First-principles data

PET-OMat-S (machine-learned potential) gives the (110) facet of RhCo4Ga5 (space group P4/mmm, #123) (8.2 Å film) a surface energy of 1.27 J/m2.